Computed values

Nd6NpO12 (R-3) | DFT-r2SCAN | ΔE_f: -3.62 eV per atom
La2Cu5Ge3 (P4mm) | DFT-r2SCAN | average volume per atom: 17.9 Å³ per atom
Zr2AlGe (Amm2), spin-orbit: if heavy | phonons alone in r2SCAN, at 300 K | phonon-limited electrical resistivity at room temperature (r2SCAN, including any spin-orbit correction): 21.89 μΩ cm | electron MFP at room temperature (r²SCAN, incl. SOC correction if any): 8.2 nm
α-Zr2O(PO4)2 (C2/m) | Boltzmann equation in the hybrid HSE06 | coherence fraction κ_C/κ_L at room temperature (HSE06, BTE): 6.72 % | ratio of largest to smallest principal lattice thermal conductivity at room temperature from the phonon Boltzmann equation at the HSE06 level: 2.58 | min. principal κ_L (300 K, BTE, HSE06): 3.44 W/(m·K) | HSE06-BTE average phonon linewidth normalized by frequency at room temperature: 1.79 % | average lattice thermal conductivity at room temperature (HSE06): 6.05 W/(m·K); vs experiment: Zr2O(PO4)2 (β, Cmce): thermal conductivity 4.01 W/(m K) (ceramic, 298 K, about 96% dense)
ordered In1.5Ga0.5O3 (R-3) | r2SCAN+rVV10 with independent particles and HSE06's gap, where absorption reaches 1 per μm (remark: by direct transitions alone, 0.56 eV above the indirect gap) | optical absorption edge taken at α = 1 μm⁻¹: 3.63 eV
stannite-type CuZn2GaSe4 | DFT-r2SCAN | κ_L along a at room temperature (BTE, r2SCAN): 9.13 W/(m·K) | b-axis κ_l at room temperature obtained by solving the BTE with the r²SCAN functional: 9.13 W/(m·K) | lattice thermal conductivity along the c axis at room temperature (BTE, r2SCAN): 9.93 W/(m·K) | phonon mean free path at 50% cumulative lattice thermal conductivity at room temperature (BTE, r2SCAN): 143.3 nm | lattice contribution to the thermal conductivity at room temperature (directional average, single isotope per element, r2SCAN + BTE): 9.56 W/(m·K) | four-phonon scattering fraction for heat-carrying modes at room temperature from the Boltzmann transport equation with r2SCAN: 13.2 %
Mn3Fe (Immm) | r2SCAN+rVV10 | crystal density: 7.40 g/cm3 | signed distance to the hull of all other phases (positive above): 37 meV/atom | E_coh per atom: 3.79 eV per atom | DOS at the Fermi level: 0.71 per eV per atom
La6BO6N3 (Cmcm) | DFT-r2SCAN | net magnetic moment μ: 0.00 μB/atom